{"formula": "interstitial H near the interface of SiO2 on Si0.5Ge0.5(001) strained to Si", "case": "0.4 Å inside a-SiO2 from interface 1, Si coordination number 1 (q = +1) and 1 (q = -1)", "xc": "HSE06", "remark": "one site in one model; shallow levels aren't counted; includes a wider rearrangement of the stack", "stable defect charge at E_F − E_V = 0, with E_V that of Si0.5Ge0.5 [e]": 1, "favored charge state under n-type-limit conditions, E_F = E_C of Si0.5Ge0.5 [e]": -1}